| compound | space group | system | functional | result |
|---|---|---|---|---|
| Cd₃Zn₅S₄Se₄ | P3m1 | - | HSE06 | theoretical smallest direct gap 1.785 eV |
| GaAlS3 | Cmc21 | -2.25% biaxial strain in the (010) plane, other dimensions held | PBE0 | theoretical smallest direct gap 4.569 eV |
| calcium hexafluorotitanate | R-3m | - | M06-SX | theoretical smallest direct gap 7.478 eV |
| Sr₄Ca₂SnGeSe₈ | C2/m | - | N12-SX | theoretical smallest direct gap 2.394 eV |
| C₅H₅Br₃GaN | P2₁/c | - | DD-RSH-CAM | theoretical smallest direct gap 6.727 eV |
| BaMg₂Si₂O₇ | C2/c | +3% biaxial strain in the (001) plane | DSH | theoretical smallest direct gap 8.599 eV |
| C₁₂H₁₄Cl₂N₂O₈ | P-1 | - | GW (G0W0 from r2SCAN) | theoretical smallest direct gap 6.230 eV |
| Pb₅MgSe₃Te₃ | P3m1 | -3% biaxial strain in the (11-20) plane | HSE06 | theoretical smallest direct gap 0.899 eV; energy relative to the unstrained cell 14.17 meV/atom; mean in-plane stress, positive in tension -2.727 GPa |
| RbCd₂Zn₂As₃ | P-4m2 | - | HSE06 | theoretical smallest direct gap 1.008 eV |
| C₂H₁₀N₂OS₃W | P2₁/c | - | r2SCAN+D3(BJ) | theoretical smallest direct gap 2.863 eV |
| KNaSr₂Cl₆ | R3 | - | mBJ | theoretical smallest direct gap 8.083 eV |
| InGaV₂O₈ | P-1 | - | HSE06 | theoretical smallest direct gap 3.341 eV |